DFT results

Li4NbO4 (I4/m) / DFT (r2SCAN) / bulk modulus: 80 GPa
C8H12N6O7 (P21, no. 4) / r2SCAN+rVV10 / nearest neighbours (C–C): 1.38 Å
AsBaGa2 (Cm, no. 8) / hybrid DFT (HSE06) / calculated band gap: 0.0 eV
Rh2Cd5 (Pbam) / DFT (r2SCAN) / states at the Fermi level: 0.40 per eV per atom